Simulation summary

Q: What does r2SCAN+U give for orthorhombic perovskite dysprosium cobaltite?
A: The average Bader charge of Dy is 2.20 e, the average Bader charge of Co is 1.50 e and the average Bader charge of O is -1.23 e.